{"formula": "bulk solid phase of SnF4", "sg": "I4/mmm", "case": "etch reaction SnF4(s) + 3 HNMe2(g) → SnF(NMe2)3(g) + 3 HF(g)", "xc": "HSE06-D3(BJ)//r²SCAN+rVV10", "remark": "only r2SCAN+rVV10 has a lab check's verdict", "energy change of the overall reaction per etched atom [eV]": 3.06}
{"formula": "Si2H6 on C-type (bixbyite) In2O3(111) after fluorination to 3.4 bridging F per square nanometre", "case": "coverage 0.56 per nm², intact", "xc": "rev-vdW-DF2//r²SCAN+rVV10", "remark": "not checked against measurements; at best metastable, as a reacted form is lower in r2SCAN+rVV10; a bond of the surface opens", "adsorption energy, negative when adsorption is favourable [eV]": -0.53}
{"formula": "H/W(110) at a coverage of 10.6 atoms/nm²", "case": "recoil ejection of H from the surface, kick along the outward normal to the H atom, which has 3 H-W bonds to the surface and is outermost, 0.85 nm² cell at 0 K, one trajectory after a recoil of 3.454 eV", "xc": "r²SCAN molecular dynamics", "H restoring force (t = 2.15 fs) [eV/Å]": 1.82, "H restoring force (t = 4.65 fs) [eV/Å]": 2.08, "H restoring force (t = 7.95 fs) [eV/Å]": 1.70, "H restoring force (t = 12.65 fs) [eV/Å]": 0.59, "H restoring force (t = 18.82 fs) [eV/Å]": 0.26}
{"formula": "β-Si3N4(10-10) with 4.5 NH2 and 4.5 NH per nm²", "case": "band of the twist of NH2 bonded to Hf and Si (mixed with the wag of NH2 bonded to Hf and Si; one mode per cell) at the reacting site after the step N-H* + HfCl4 → N-HfCl3* + HCl, 1.3 nm² cell", "xc": "r²SCAN+rVV10", "remark": "not checked against measurements; the product may have lower forms", "IR intensity per cell with the field normal to the surface [km/mol]": 26}
{"formula": "polar orthorhombic Hf0.5Zr0.5O2 (space group Pca2_1) with 3.12% of the cations replaced by Y and 1.56% of the anions replaced by F", "case": "stress-free, one quasi-random Zr16Hf15YO63F cell, single domain, axis 1 the long one and 3 along the polarization as counted from fluorite", "xc": "r2SCAN", "remark": "not checked against measurements", "e33 [C/m²]": -1.35, "e31 [C/m²]": -1.84, "e32 [C/m²]": -1.64, "e15 [C/m²]": -0.30, "e24 [C/m²]": 0.67}
{"formula": "HCOOH* → CHOH* + O* on Cp-precovered Ru(0001) (1.3 Cp/nm²)", "case": "1.59 nm² cell", "xc": "harmonic transition-state theory on r²SCAN+rVV10//rev-vdW-DF2", "remark": "the same calculation in rev-vdW-DF2 missed its lab check on clean surfaces' barriers; any barrier to entering the layer is left out", "log10 of the reactive uptake coefficient at 300 °C, excluding site blocking by the layer": -2.8}
{"formula": "zircon-type ZrSiO4", "case": "interstitial ruthenium atom (Ru_i)", "xc": "HSE06", "remark": "a lower state may be missing; a charge may not be stable; this method missed its lab check on levels", "ZPL position for hole capture by a center of charge +1 [eV]": 4.03, "relaxation energy for hole capture in charge state +1 [eV]": 1.74, "⟨ħω⟩ (h⁺ capture, initial q = +1) [meV]": 59, "lower limit on the Huang–Rhys factor for hole capture by a center of charge +1": 29.5, "classical hole capture barrier from the configuration coordinate diagram (initial charge +1) [eV]": 0.76, "emission peak energy for radiative hole capture in charge state +1 [eV]": 2.30}
{"formula": "post-reaction complex for the gas-phase ligand metathesis IrCl3 + AlI3 → IrCl2I + AlClI2", "case": "triplet", "xc": "ωB97X-D3(BJ)", "S − ΣS(free reactants) at 298 K, 1 bar [J/(mol K)]": -183.5, "length of the extra iridium-aluminum bond connecting the two reaction partners [angstrom]": 2.75, "Mayer bond order of the additional Ir–Al bond between the two reactants": 0.19, "Ir–I bond length for the shorter additional bond between the two reactants [angstrom]": 2.68, "bond order (Mayer) of the shorter extra iridium–iodine bond joining the two reactants": 0.52, "r(Ir-I) for the longer additional inter-reactant bond [angstrom]": 2.79}
{"formula": "clean AlN(10-10) slab", "case": "C atom (bonded to 2 F, and to N and Al of the surface) of intact adsorbed CF2, coverage 1.08 per nm²", "xc": "PBEsol ΔSCF on r²SCAN+rVV10 geometries", "remark": "not checked against measurements; at best metastable, as a reacted form is lower", "C 1s XPS peak shift in binding energy, referenced to C with 2 bonded F neighbours in CF2 vapour [eV]": -4.90}
{"formula": "4H-silicon carbide", "case": "vacancy–titanium defect pair (V_Si–Ti_Si), in its lowest form at each charge", "xc": "HSE06", "remark": "not checked against measurements", "(2-/3-) triple acceptor level above the valence band [eV]": 2.71, "shift per unit pressure of the (-2/-3) defect level measured from the valence band edge, E_T − E_V [meV/GPa]": 2, "∂(E_CBM − ε(-2/-3))/∂P [meV/GPa]": 0}
{"formula": "atomic Cl on Cl-precovered (7.8 nm⁻²) Al/Ir-terminated IrAl(110)", "case": "1.02 nm² cell", "xc": "rev-vdW-DF2", "remark": "this method missed its lab check on clean surfaces; the layer rearranges into a higher form than its reference, and a lower one may exist", "surface binding energy of the adsorbate, E_b (negative if bound) [eV]": -2.14, "ΔE_ads relative to the clean surface (positive = weaker adsorption) [eV]": 1.16}
{"formula": "NF3 on the fluorinated rutile SnO2(110) surface carrying 4.7 terminal and 4.7 bridging F atoms per nm²", "case": "coverage 0.78 per nm², intact", "xc": "r²SCAN+rVV10", "slab deformation energy [eV]": 0.00, "energy cost of distorting the adsorbate from its free geometry to its adsorbed geometry [eV]": 0.00, "ΔE_int of the deformed adsorbate and slab [eV]": -0.26, "nonlocal correlation contribution to the adsorption energy (dispersion) [eV]": -0.17, "ZPE change on adsorption [eV]": 0.02, "highest harmonic ν̃ of the adsorbate [cm⁻¹]": 1039}
{"formula": "gallium nitride", "case": "interstitial tantalum atom (Ta_i), net spin 1 μB at charge +4 and 0 μB at charge +3, in a metastable form at charge +3", "xc": "DD-r²SCAN", "remark": "the same atoms are lower as another defect; an unsure charge correction", "(4+/3+) transition level above the valence band [eV]": 1.55, "(4+/3+) transition level below the conduction band [eV]": 2.14}
{"formula": "ordered Hf0.5Zr0.5O2", "sg": "Pc, #7", "case": "strontium replacing hafnium (Sr_Hf), net spin 2 μB at charge +2 and 1 μB at charge +1", "xc": "HISS", "remark": "the same atoms are lower as another defect; from an extrapolated curve; such barriers missed their lab check, and real ones can be far lower", "electron capture barrier E_b (classical, CCD, initial charge state q = +2) [eV]": 2.49}
{"formula": "interstitial O near the interface of SiO2 on Si(111)", "case": "0.6 Å into the Si from interface 1, bonded to 2 Si at charge 0, bonded to 2 Si at charge -2", "xc": "HSE06", "remark": "one site in one model; shallow levels aren't counted", "defect charge stable across the Si bandgap [e]": 0.00}
{"formula": "α-bismuth selenide", "case": "interstitial phosphorus atom (P_i)", "xc": "r²SCAN+rVV10 with HSE06 band edges", "remark": "a lower state may be missing; a charge may not be stable; a further charge may be stable; this method missed its lab check", "maximum stable charge state, q_max [e]": 5}
{"formula": "reaction Ir(CH2CHCHCH2)(Cp)* → Ir(cyclo[CCHCHCHCH])(CH2CHCHCH2)* + H* on Ir(211) precovered with 7.7 O per nm²", "case": "1.82 nm² cell", "xc": "rev-vdW-DF2", "breaking C-H bond distance at the TS [angstrom]": 1.49, "magnitude of the TS imaginary frequency with the slab atoms held fixed [cm⁻¹]": 1010, "net adsorbate charge at the transition state from Bader analysis [e]": 0.46, "zero-point energy correction to the forward activation energy [eV]": -0.21}
{"formula": "CH2NH* → CH2N* + H* step on Al-terminated D0₂₃-ZrAl3(110)", "xc": "optB88-vdW//rev-vdW-DF2", "remark": "the same calculation in rev-vdW-DF2 missed its lab check", "activation barrier relative to the adsorbed reactant [eV]": 1.11, "energy of the activated complex relative to the reactant in the gas phase [eV]": -0.72}
{"formula": "SiHF2-SiH3 + ClO⁻ reaction in water (Si–Si bond oxidation, silicon cluster model)", "case": "3 further explicit waters, etchant at 1 mol/L, multistep oxidation", "xc": "PBE0-D3(BJ)/SMD//B3LYP-D4", "remark": "this method missed its lab check", "ΔG(separated reactants → reactant complex) at 25 °C [kJ mol⁻¹]": 30.0, "ΔG for forming the first intermediate, an adduct, from the separate reactants at 25 °C [kJ mol⁻¹]": 16.7, "Gibbs free energy of the second intermediate (adduct) relative to the separated reactants at 25 °C [kJ mol⁻¹]": -13.8, "Gibbs energy of the third transition state relative to the separated reactants (Si-O forms, Si-Si breaks and O-Cl breaks, 25 °C) [kJ/mol]": -0.9, "relative free energy of the product complex (PC) at 25 °C, with the sum of the isolated reactants set to zero [kJ mol⁻¹]": -482.9}
{"formula": "a bilayer of WSiGeN4 (N-Si-N-W-N-Ge-N from the bottom) with its upper layer shifted 5/6 of the cell's long diagonal from AbBcBbA AcCbCcA stacking", "case": "sites lettered from the bottom, anions in capitals, AbBcBbA BaAcAaB is at 1/3", "xc": "r²SCAN+rVV10", "remark": "not checked against measurements", "total energy minus that of the AbBcBbA BaAcAaB stacking [meV per unit cell]": 68.97, "interlayer distance between facing atomic planes [angstrom]": 3.222, "potential step (top vacuum minus bottom vacuum) [mV]": -992.9}
{"formula": "titanium", "sg": "P63/mmc, #194", "case": "substitutional antimony impurity (Sb_Ti)", "xc": "RPBE on r²SCAN geometries", "remark": "not checked against measurements", "heat of solution of Sb from bulk antimony [eV]": -1.08}
{"formula": "MoO2Cl2 on the fully Ge–H terminated Ge(111) surface", "case": "coverage 0.80 per nm², intact", "xc": "RPBE-D3//r²SCAN+rVV10", "remark": "not checked against measurements", "adsorption energy, negative when adsorption is favourable [eV]": -0.37}
{"formula": "amorphous 5:1:6 indium-gallium-zinc oxide", "case": "O atom (neighbours Ga at 2.07 Å (which has 4 O), In at 2.16 Å (4 O), In at 2.18 Å (5 O), Zn at 2.18 Å (5 O); 2.15 Å from the defect) at an O vacancy (charge 0; the missing O was bonded to 2 In and 1 Ga; nearest metals In at 1.6 Å, Ga at 1.7 Å, In at 2.4 Å, Zn at 3.3 Å and In at 3.6 Å)", "xc": "r²SCAN with a full core hole", "remark": "such values missed their lab check; a learned potential made the glass; it may ionize in a larger cell", "O K-edge absorption onset shift relative to the same atom without the defect [eV]": -0.18, "change in oxygen K-edge X-ray absorption centroid energy from that of the same atom without the defect [eV]": -0.42}
{"formula": "an In dangling bond (backed by two P and one O) near the interface of HfO2 on In-terminated InP(001)", "case": "0.9 Å into the InP from interface 2, the lower cation-terminated (001) face of InP against HfO2, total charge +1, reaction: In-H → bare In + H in a nearby bond", "xc": "HSE06", "remark": "one path at one site in one model; an end point may not be fully relaxed; more than one step, with one saddle converged; the products have a lower arrangement; not checked against measurements", "E_a,rev [eV]": 0.46}
{"formula": "the reaction Si2H6* → SiH3SiH2* + H* on Si-terminated C54-TiSi2(111) precovered with 15.4 F per nm²", "case": "1.36 nm² cell", "xc": "harmonic transition-state theory on rev-vdW-DF2", "remark": "this method missed its lab check on clean surfaces' barriers; the surface itself rearranges; the layer rearranges into a lower form than its reference; it may split as it lands; the layer has a lower arrangement that the search missed; counts from the reactant's rearranged layer; the top may be too high, as its layer is in a higher form than the reactant's; may include a further rebuilding of the surface", "log10 of the forward rate constant in s⁻¹ at 200 °C": -5.3, "log10 of the forward rate constant in s⁻¹ at 300 °C": -2.4, "log10 of the forward rate constant in s⁻¹ at 400 °C": -0.4}
{"formula": "ordered AlSb0.125As0.875", "sg": "F-43m, #216", "case": "barium replacing aluminum (Ba_Al), an ordered alloy, on the 16e site with 4 As neighbours at a mean 2.48 Å", "xc": "r2SCAN", "unpaired-spin count for q = 0": 1, "unpaired-spin count for q = -1": 0.0, "on-site magnetic moment of Ba in the 0 charge state, integrated over the PAW sphere [μB]": 0.04}
{"formula": "SiH3Cl* → SiH3* + Cl* on the Ni-terminated (100) surface of δ-Ni2Si (b < a < c setting) with 5.7 CO/nm² preadsorbed", "case": "1.05 nm² cell", "xc": "harmonic transition-state theory on r²SCAN+rVV10//rev-vdW-DF2", "remark": "the same calculation in rev-vdW-DF2 missed its lab check on clean surfaces' barriers; the barrier may be too high, as the path starts above the reactants' lowest state; the layer rearranges into a higher form than its reference, and a lower one may exist; no saddle was found on the path", "log10 of the reactive uptake coefficient at 300 °C, excluding site blocking by the layer": 0.0}
{"formula": "bulk AlAs (F-43m) in which Si substitutes for 6.25% of the As (N_Si = 1.4×10²¹ cm⁻³)", "case": "periodic array of neutral dopants, at the undoped r2SCAN lattice, no spin-orbit coupling", "xc": "TASK on r²SCAN geometries", "remark": "not checked against measurements", "shift with doping of the lowest-lying state of the split conduction band minimum (CBM) [eV]": 0.018, "lowest-sublevel spectral weight of the split conduction band minimum (CBM) [%]": 67, "ΔE of the second-lowest split CBM level (doped minus undoped) [eV]": 0.149, "spectral weight of the second-lowest level of the split conduction band edge [%]": 33}
{"formula": "Be on Ru's site in amorphous Ru72B28", "case": "mean over sites", "xc": "RPBE on r²SCAN geometries", "remark": "not checked against measurements; a learned potential made the glass", "substitutional formation energy referenced to bulk Be and bulk Ru [eV]": -0.58}
{"formula": "amorphous 2:3:1 indium-gallium-zinc oxide", "case": "O atom (bonded to 3 In and 1 Ga; 3.14 Å from the defect) at interstitial H (charge -1; as a hydroxyl; nearest metals Ga at 2.4 Å, Zn at 2.6 Å, In at 2.8 Å, Ga at 3.0 Å and Ga at 3.1 Å)", "xc": "HSE06 on r²SCAN geometries", "remark": "such values missed their lab check; a learned potential made the glass; metals trap two of the electrons, and in HSE06 such forms are almost never as stable as charge +1; includes a lasting rearrangement of the glass", "NQCC C_Q for ¹⁷O [MHz]": 1.48}
{"formula": "hydroxylated (-111) surface of monoclinic HfO2, bearing 2.3 terminal and 2.3 bridging OH groups per square nanometre", "case": "reaction O-H* + O-Zr(OH)3* → (O)2Zr(OH)2* + H2O (condensation; following O-H* + ZrCl4 → O-ZrCl3* + HCl and then O-ZrCl3* + H2O → O-ZrCl2(OH)* + HCl and then O-ZrCl2(OH)* + H2O → O-ZrCl(OH)2* + HCl and then O-ZrCl(OH)2* + H2O → O-Zr(OH)3* + HCl; the grafted Zr is bonded to two O and one OH of the surface), 1.31 nm² cell", "xc": "transition-state theory on HSE06-D3(BJ)//r²SCAN+rVV10", "remark": "not checked against measurements; the products lie above the transition state", "log k (base 10, s⁻¹), 100 °C": 0.2, "log k (base 10, s⁻¹), 200 °C": 2.6, "log k (base 10, s⁻¹), 300 °C": 4.1, "log k (base 10, s⁻¹), 400 °C": 5.2}
{"formula": "RuAl(110) with 1.0 Cl per nm² on its terrace", "case": "etch step *RuCl3 + *Cl → RuCl4(g) (the Ru is an adatom, and takes Cl from the terrace), 1.00 nm² cell", "xc": "rev-vdW-DF2//r²SCAN+rVV10", "remark": "not checked against measurements; its electronic state is in doubt; r2SCAN+rVV10's magnetism here may be an artefact", "E(adsorbed product, lowest form found) − E(reactant state) [eV]": -0.42}